DFT results

According to DFT (r2SCAN), zirconium aluminum nitride (Zr3AlN) in Cmcm, No. 63 has a spin polarisation of the current, negative for the minority spin of 0.0 %, a lowest plasma frequency of any direction of 1.79 eV, a highest plasma frequency of any direction of 5.33 eV, a resistivity times mean free path of 16.0 10⁻¹⁶ Ω m², a resistivity times mean free path, along the best axis of 8.4 10⁻¹⁶ Ω m² and a resistivity times mean free path, along the worst axis of 57.2 10⁻¹⁶ Ω m².
At the DFT-PBE level, intermetallic Th3Pd3Au in R-3, No. 148 shows a spin polarisation of the current, negative for the minority spin of 0.0 %.
According to r2SCAN+rVV10, nickel aluminum silicide (NiAlSi2) in R-3m, No. 166 has a spin polarisation of the current, negative for the minority spin of 0.0 %, a root-mean-square Fermi velocity of 6.91 10⁵ m/s, a lowest plasma frequency of any direction of 0.13 eV, a resistivity times mean free path of 21.0 10⁻¹⁶ Ω m², a resistivity times mean free path, along the best axis of 14.0 10⁻¹⁶ Ω m² and a highest plasma frequency of any direction of 5.04 eV.
According to DFT (r2SCAN), barium nickel hydride (BaNi2H6) in P6/mmm, No. 191 has a spin polarisation of the current, negative for the minority spin of 0.0 %, a lowest plasma frequency of any direction of 2.18 eV, a highest plasma frequency of any direction of 2.77 eV, a resistivity times mean free path of 24.3 10⁻¹⁶ Ω m², a resistivity times mean free path, along the best axis of 21.6 10⁻¹⁶ Ω m² and a resistivity times mean free path, along the worst axis of 32.5 10⁻¹⁶ Ω m².
According to DFT-PBEsol, Ta3VBC3 in Cmcm, No. 63 has a spin polarisation of the current, negative for the minority spin of 0.0 % and a difference between the highest and the lowest plasma frequency of 3.48 eV.
At the r2SCAN+rVV10 level, La3P2I in P-3m1, No. 164 shows a spin polarisation of the current, negative for the minority spin of 0.0 %.
According to DFT (r2SCAN), molybdenum manganese gallium carbide (MoMnGaC) in P63mc, No. 186 has a spin polarisation of the current, negative for the minority spin of -58 %, a lowest plasma frequency of any direction of 2.27 eV, a highest plasma frequency of any direction of 3.26 eV, a resistivity times mean free path of 19.6 10⁻¹⁶ Ω m², a resistivity times mean free path, along the best axis of 16.8 10⁻¹⁶ Ω m² and a resistivity times mean free path, along the worst axis of 29.2 10⁻¹⁶ Ω m².
According to r2SCAN+rVV10, intermetallic Ca2Pd2In in C2/c, No. 15 has a spin polarisation of the current, negative for the minority spin of 0.0 %, a root-mean-square Fermi velocity of 5.01 10⁵ m/s, a lowest plasma frequency of any direction of 2.46 eV, a resistivity times mean free path of 33.2 10⁻¹⁶ Ω m², a resistivity times mean free path, along the best axis of 24.7 10⁻¹⁶ Ω m² and a resistivity times mean free path, along the worst axis of 42.1 10⁻¹⁶ Ω m².
At the r2SCAN+rVV10 level, intermetallic Cs3Tl5 in R3m, No. 160 shows a spin polarisation of the current, negative for the minority spin of 0.0 %, a root-mean-square Fermi velocity of 2.74 10⁵ m/s, a lowest plasma frequency of any direction of 1.30 eV, a resistivity times mean free path of 63.0 10⁻¹⁶ Ω m², a resistivity times mean free path, along the best axis of 57.0 10⁻¹⁶ Ω m² and a resistivity times mean free path, along the worst axis of 79.9 10⁻¹⁶ Ω m².
According to DFT-PBE, ReAgAl in P4/nmm has a spin polarisation of the current, negative for the minority spin of 0.0 % and a difference between the highest and the lowest plasma frequency of 2.38 eV.
At the DFT (r2SCAN) level, Pd2BeSi in Fm-3m shows a spin polarisation of the current, negative for the minority spin of 0.0 %, a lowest plasma frequency of any direction of 8.16 eV, a highest plasma frequency of any direction of 8.16 eV, a resistivity times mean free path of 7.5 10⁻¹⁶ Ω m², a resistivity times mean free path, along the best axis of 7.5 10⁻¹⁶ Ω m² and a resistivity times mean free path, along the worst axis of 7.5 10⁻¹⁶ Ω m².
At the DFT (r2SCAN) level, cubic rhodium silicide in P213, No. 198 shows a spin polarisation of the current, negative for the minority spin of 0.0 %.
At the DFT (r2SCAN) level, potassium palladium boride (KPd6B2) in P-31m, No. 162 shows a spin polarisation of the current, negative for the minority spin of 0.0 %, a lowest plasma frequency of any direction of 1.96 eV, a highest plasma frequency of any direction of 5.98 eV, a resistivity times mean free path of 16.4 10⁻¹⁶ Ω m², a resistivity times mean free path, along the best axis of 11.7 10⁻¹⁶ Ω m² and a resistivity times mean free path, along the worst axis of 86.4 10⁻¹⁶ Ω m².
At the DFT (r2SCAN) level, CaPaP2 in Fd-3m shows a spin polarisation of the current, negative for the minority spin of -47 %, a lowest plasma frequency of any direction of 2.06 eV, a highest plasma frequency of any direction of 2.06 eV, a resistivity times mean free path of 33.3 10⁻¹⁶ Ω m², a resistivity times mean free path, along the best axis of 33.3 10⁻¹⁶ Ω m² and a resistivity times mean free path, along the worst axis of 33.3 10⁻¹⁶ Ω m².
At the DFT (r2SCAN) level, intermetallic Sc2Rh3Zn in P-3m1, No. 164 shows a spin polarisation of the current, negative for the minority spin of 0.0 %.
At the DFT (r2SCAN) level, zirconium tritelluride in Cmcm, No. 63 shows a spin polarisation of the current, negative for the minority spin of 0.0 %, a lowest plasma frequency of any direction of 0.61 eV, a highest plasma frequency of any direction of 5.67 eV, a resistivity times mean free path of 20.9 10⁻¹⁶ Ω m², a resistivity times mean free path, along the best axis of 14.0 10⁻¹⁶ Ω m² and a resistivity times mean free path, along the worst axis of 636.2 10⁻¹⁶ Ω m².
At the DFT (r2SCAN) level, cobalt rhodium germanide (Co3RhGe4) in R3, No. 146 shows a spin polarisation of the current, negative for the minority spin of 0.0 %, a lowest plasma frequency of any direction of 0.98 eV, a highest plasma frequency of any direction of 1.12 eV, a resistivity times mean free path of 79.3 10⁻¹⁶ Ω m², a resistivity times mean free path, along the best axis of 73.8 10⁻¹⁶ Ω m² and a resistivity times mean free path, along the worst axis of 93.5 10⁻¹⁶ Ω m².
At the r2SCAN+rVV10 level, hafnium cobalt telluride (Hf6CoTe2) in P-62m, No. 189 shows a spin polarisation of the current, negative for the minority spin of 0.0 %, a root-mean-square Fermi velocity of 4.27 10⁵ m/s, a lowest plasma frequency of any direction of 1.33 eV, a resistivity times mean free path of 18.5 10⁻¹⁶ Ω m², a resistivity times mean free path, along the best axis of 6.9 10⁻¹⁶ Ω m² and a resistivity times mean free path, along the worst axis of 113.4 10⁻¹⁶ Ω m².
According to DFT-PBEsol, intermetallic Y3PtCd5 in P-6, No. 174 has a spin polarisation of the current, negative for the minority spin of 0.0 %.
According to DFT (r2SCAN), Y4Ge3 in I-43d has a spin polarisation of the current, negative for the minority spin of 0.0 %, a lowest plasma frequency of any direction of 0.63 eV, a highest plasma frequency of any direction of 0.63 eV, a resistivity times mean free path of 523.1 10⁻¹⁶ Ω m², a resistivity times mean free path, along the best axis of 523.1 10⁻¹⁶ Ω m² and a resistivity times mean free path, along the worst axis of 523.1 10⁻¹⁶ Ω m².
According to r2SCAN+rVV10, SrHg3 in P63/mmc has a spin polarisation of the current, negative for the minority spin of 0.0 %, a root-mean-square Fermi velocity of 7.43 10⁵ m/s, a lowest plasma frequency of any direction of 5.03 eV, a resistivity times mean free path of 14.4 10⁻¹⁶ Ω m², a resistivity times mean free path, along the best axis of 12.6 10⁻¹⁶ Ω m² and a resistivity times mean free path, along the worst axis of 15.5 10⁻¹⁶ Ω m².
At the DFT (r2SCAN) level, lanthanum tungsten oxide (LaW3O9) in P4/mmm, No. 123 shows a spin polarisation of the current, negative for the minority spin of 0.0 %, a lowest plasma frequency of any direction of 1.36 eV, a highest plasma frequency of any direction of 4.38 eV, a resistivity times mean free path of 20.5 10⁻¹⁶ Ω m², a resistivity times mean free path, along the best axis of 14.4 10⁻¹⁶ Ω m² and a resistivity times mean free path, along the worst axis of 131.7 10⁻¹⁶ Ω m².
At the r2SCAN+rVV10 level, NbWO2Br4 in Cm, No. 8 shows a spin polarisation of the current, negative for the minority spin of 0.0 %, a root-mean-square Fermi velocity of 5.23 10⁵ m/s, a lowest plasma frequency of any direction of 0.10 eV, a resistivity times mean free path of 44.2 10⁻¹⁶ Ω m², a resistivity times mean free path, along the best axis of 15.3 10⁻¹⁶ Ω m² and a highest plasma frequency of 4.21 eV.
According to r2SCAN+rVV10, Ni8Bi8SI in P4, No. 75 has a spin polarisation of the current, negative for the minority spin of 0.0 %, a root-mean-square Fermi velocity of 3.22 10⁵ m/s, a lowest plasma frequency of any direction of 1.60 eV, a resistivity times mean free path of 27.5 10⁻¹⁶ Ω m², a resistivity times mean free path, along the best axis of 12.7 10⁻¹⁶ Ω m² and a resistivity times mean free path, along the worst axis of 65.8 10⁻¹⁶ Ω m².